First-principles data

| compound | space group | functional | result |
|---|---|---|---|
| Cr1 Pd9 Te2 | P4/mmm | DFT (r2SCAN) | formation energy -0.16 eV atom⁻¹ |
| Ba2 Pt3 Sn4 Zn1 | P4̄m2 | DFT (r2SCAN) | Sn 5s electron count per atom (filled states) 1.6; Sn 5s-band center vs. EF (occupied states) -7.47 eV; Sn 5p electron count per atom (filled states) 3.1; Sn 5p-band center vs. EF (occupied states) -2.88 eV |
| Ge1 P7 | P2₁/c | r2SCAN shifted to the HSE06 gap | calculated absorption onset energy minus bandgap 0.55 eV; direct-transition absorption onset at α = 10 × 10⁴ cm⁻¹ 2.04 eV; linear absorption coefficient (direct transitions, 589 nm) 12 per μm; ideal solar cell efficiency for a 0.5 μm thick absorber with direct absorption only 18.9 % |
| Y2CO | R-3m | DFT (r2SCAN) | interband imaginary permittivity ε″ at 0.5 eV 9.4; interband imaginary permittivity ε″ at 0.75 eV 8.3; interband imaginary permittivity ε″ at 1 eV 8.0; interband imaginary permittivity ε″ at 1.25 eV 7.2; interband imaginary permittivity ε″ at 1.5 eV 6.6; interband imaginary permittivity ε″ at 2 eV 6.4 |
| Ag1 Be1 Cs1 F4 | P2₁/m | hybrid DFT (HSE06) | calculated band gap Eg 4.67 eV |
| Co6Ge2Si | Amm2 | DFT (r2SCAN) | N_3d(EF) of Co in states/(eV·Co atom) 0.57; N_4s(EF) of Ge in states/(eV·Ge atom) 0.021; N_4p(EF) of Ge in states/(eV·Ge atom) 0.097; N_3p(EF) of Si in states/(eV·Si atom) 0.13 |
| Ba1 Mn1 O8 V2 | C2/m | r2SCAN+U | Ba 5p electron count per atom (filled states) 5.9; occupied Ba 5p band centre relative to the VBM -10.13 eV; Mn 3d electron count per atom (filled states) 4.7; occupied Mn 3d band centre relative to the VBM -3.86 eV; V 3d electron count per atom (filled states) 2.9; occupied V 3d band centre relative to the VBM -2.98 eV |
| Al3 Sb3 Y10 | P6̄2m | DFT (r2SCAN) | Drude plasma energy ħΩ_p 1.63 eV; root-mean-square Fermi velocity 2.29 ×10⁵ m/s; product of resistivity and mean free path 46.0 ×10⁻¹⁶ Ω m²; min. plasma freq. 1.37 eV; ħω_p (max) 1.74 eV; ρ × λ (best axis) 41.7 ×10⁻¹⁶ Ω m² |
| Ba8 Ni3 Si43 | R32 | DFT (r2SCAN) | DOS at the Fermi level 0.21 per eV per atom |
| Ba3 Cu2 Rh4 | C2/m | DFT (r2SCAN) | dNN(Rh–Rh) 2.54 Å; NN Rh–Cu separation 2.57 Å; NN Ba–Rh separation 2.93 Å; NN Ba–Cu separation 3.20 Å |
| C8H18N2NiO6 | P21 | r2SCAN+rVV10 shifted to the HSE06 gap | refractive index at 589 nm normal to the ab plane 1.58; refractive index n along [010] at λ = 589 nm 1.59; index of refraction for a-polarized light (589 nm) 1.61 |
| Ga4 Rh1 Sc1 | Cmcm | DFT (r2SCAN) | interband imaginary permittivity ε″ at 0.5 eV 50; interband imaginary permittivity ε″ at 0.75 eV 50; interband imaginary permittivity ε″ at 1 eV 40; interband imaginary permittivity ε″ at 1.25 eV 31; interband imaginary permittivity ε″ at 1.5 eV 31; interband imaginary permittivity ε″ at 2 eV 27 |
| Ag1 Cl6 Co1 K1 | C2 | r2SCAN+U+rVV10 | E above hull 77 meV per atom; theoretical density 2.92 g/cc |
| Cr6AlGe | Pm-3 | DFT (r2SCAN) | N_3d(EF) of Cr in states/(eV·Cr atom) 0.47; N_3p(EF) of Al in states/(eV·Al atom) 0.12; N_4s(EF) of Ge in states/(eV·Ge atom) 0.017; N_4p(EF) of Ge in states/(eV·Ge atom) 0.090 |
| Ir1 Pt5 Sc6 | Cmmm | DFT (r2SCAN) | R(450 nm) 19 %; R(550 nm) 55 %; R(633 nm) 64 %; R(650 nm) 65 % |
| BiTiSbO6 | P312 | DFT (r2SCAN) | 11 component of the elastic stiffness tensor in Voigt notation 282 GPa; 12 component of the elastic stiffness tensor in Voigt notation 134 GPa; 13 component of the elastic stiffness tensor in Voigt notation 99.5 GPa; 33 component of the elastic stiffness tensor in Voigt notation 171 GPa; 44 component of the elastic stiffness tensor in Voigt notation 71.9 GPa; 15 component of the elastic stiffness tensor in Voigt notation 25.0 GPa |